{"formula": "VRh6Pt5", "sg": "Cmmm", "xc": "DFT-r2SCAN", "electrons per atom (filled shells, V 3d)": 3.7, "band centre from the Fermi level (filled shells, V 3d) [eV]": -2.48, "electrons per atom (filled shells, Rh 4d)": 8.2, "band centre from the Fermi level (filled shells, Rh 4d) [eV]": -2.89, "electrons per atom (filled shells, Pt 5d)": 8.8, "band centre from the Fermi level (filled shells, Pt 5d) [eV]": -3.88}
{"formula": "Ca5In2P6", "sg": "Pbam", "xc": "DFT-r2SCAN", "electrons per atom (filled shells, In 5s)": 1.1, "band centre from the valence band top (filled shells, In 5s) [eV]": -6.86, "electrons per atom (filled shells, In 5p)": 2.0, "electrons per atom (filled shells, P 3p)": 4.4, "band centre from the valence band top (filled shells, P 3p) [eV]": -2.34}
{"formula": "La2Co3NiAs4", "sg": "P-4m2", "xc": "DFT-r2SCAN", "electrons per atom (filled shells, La 5d)": 2.3, "electrons per atom (filled shells, La 4f)": 0.2, "band centre from the Fermi level (filled shells, La 4f) [eV]": -1.80, "electrons per atom (filled shells, Co 3d)": 7.9, "band centre from the Fermi level (filled shells, Co 3d) [eV]": -1.75, "electrons per atom (filled shells, Ni 3d)": 8.9}
{"formula": "BaPdAuGaSn", "sg": "P4/nmm", "xc": "DFT-r2SCAN", "electrons per atom (filled shells, Ga 4s)": 1.4, "band centre from the Fermi level (filled shells, Ga 4s) [eV]": -6.50, "electrons per atom (filled shells, Ga 4p)": 2.3, "band centre from the Fermi level (filled shells, Ga 4p) [eV]": -2.61, "electrons per atom (filled shells, Sn 5s)": 1.6, "band centre from the Fermi level (filled shells, Sn 5s) [eV]": -7.06}
{"formula": "Cs2USe3", "sg": "C2/m", "xc": "r2SCAN+rVV10", "electrons per atom (filled shells, Cs 5p)": 6.0, "band centre from the valence band top (filled shells, Cs 5p) [eV]": -8.67, "electrons per atom (filled shells, U 6d)": 2.3, "electrons per atom (filled shells, U 5f)": 2.9, "band centre from the valence band top (filled shells, U 5f) [eV]": -0.62, "electrons per atom (filled shells, Se 4p)": 4.8}
{"formula": "SrAg3Ge", "sg": "I4mm", "xc": "DFT-r2SCAN", "electrons per atom (filled shells, Ag 4d)": 9.8, "band centre from the Fermi level (filled shells, Ag 4d) [eV]": -5.01, "electrons per atom (filled shells, Ge 4s)": 1.6, "band centre from the Fermi level (filled shells, Ge 4s) [eV]": -8.67, "electrons per atom (filled shells, Ge 4p)": 3.7, "band centre from the Fermi level (filled shells, Ge 4p) [eV]": -2.58}
{"formula": "PbAl2Se2S2", "sg": "Cccm", "xc": "r2SCAN+rVV10", "electrons per atom (filled shells, S 3p)": 4.7, "band centre from the valence band top (filled shells, S 3p) [eV]": -2.18}
{"formula": "SnAs3", "sg": "R-3m", "xc": "DFT-r2SCAN", "electrons per atom (filled shells, Sn 5s)": 1.6, "band centre from the Fermi level (filled shells, Sn 5s) [eV]": -6.92, "electrons per atom (filled shells, Sn 5p)": 2.1, "band centre from the Fermi level (filled shells, Sn 5p) [eV]": -3.97, "electrons per atom (filled shells, As 4s)": 1.7, "band centre from the Fermi level (filled shells, As 4s) [eV]": -11.05}